Simulation summary

| formula | system | functional | remark | result |
|---|---|---|---|---|
| amorphous InGaZnO4 generated with a cooling rate of 270 K/ps | O atom (bonded to 1 In, 1 Ga and 1 Zn; to 1 In, 2 Ga and 1 Zn without the defect; 3.01 Å from the defect) at interstitial H (charge +1; as a hydroxyl; nearest metals Zn at 2.2 Å, Ga at 2.4 Å, Zn at 2.6 Å, Zn at 2.7 Å and In at 2.7 Å) | HSE06 on r2SCAN geometries | such values missed their lab check; a learned potential made the glass | ¹⁷O QCC (C_Q) 3.43 MHz |
| amorphous SiO2 film surface with an areal OH density of 4.1/nm² | reaction [C4H10O3P]* + Mo(CO)6 → [C4H10O3P]Mo(CO)5* + CO at a full inhibitor layer of butylphosphonic acid (bound by BuPO3H2 + OH* → PC4H10O3* + H2O; 3.4 per nm²), in-plane cell area 1.45 nm² | r2SCAN+rVV10 | not checked against measurements; one patch of a glass that a learned potential made; the separated products may be too high; the slab has a lower form | reaction energy from the separated reactants to the separated products 0.47 eV |